{"compound": "Br6CsGeSb", "space_group": "P312, no. 149", "system": "(11-20) face, 10.8 Å thin film", "method": "PBEsol", "surface energy [J/m2]": 0.13}